Simulation summary

Compound	Space group	System	Theory	Remark	Result
baddeleyite (zirconia)	-	Fᵢ–N_O center, charge -1, spin 1/2, on the O site with 3 Zr at a mean 2.09 Å, about C1 symmetry, nucleus: Zr with 6 O at 2.08 to 2.32 Å, 1 N at 2.12 Å and 1 F at 2.28 Å, 2.12 Å from the atom with the most spin	PBEsol on HSE06 geometries	this charge is never the stable one; the isotropic part is numerically unsure by about 3 MHz; the isotropic part lacks core polarization	⁹¹Zr isotropic hyperfine coupling constant -6.63 MHz
4H-SiC (P63mc) with In on 0.781% of the C sites (3.8×10²⁰ cm⁻³)	-	periodic array of neutral dopants, site beside 4 Si (hexagonal), at the undoped r2SCAN lattice, site symmetry 3m, no spin-orbit coupling	DFT-r2SCAN	not checked against measurements; another form is close in energy, and other methods may prefer it	calculated mean energy of the second-lowest minority-spin In p level in the gap (above the valence band edge) 1.62 eV; calculated bottom of the second-lowest minority-spin In p level in the gap (above the valence band edge) 1.43 eV; calculated top of the second-lowest minority-spin In p level in the gap (above the valence band edge) 1.85 eV; filling of the second-lowest minority-spin In p level in the gap 51 %; share on In of the second-lowest minority-spin In p level in the gap 32 %
gas-phase dissociative electron attachment e⁻ + WCl5(NEt2) → WCl5⁻ + NEt2	-	-	ωB97M-V//ωB97X-D3(BJ)	not checked against measurements; far from the other functionals	0 K thermochemical threshold energy -1.66 eV
gallium antimonide (GaSb)	No. 216	Cu on Ga's site at the Sb core of the 90° Shockley partial, Burgers vector 1/6⟨112⟩, line along ⟨110⟩, glide plane (111), core structure: glide set, with the double-period reconstruction, one defect per 17.3 Å of line	HSE06 on r2SCAN geometries	the same calculation in r2SCAN missed its lab check in Si; includes the potential of a charged line, which depends on the cell; an electronic state is unsure	binding energy to the dislocation in charge state -2 (positive = attractive) 0.91 eV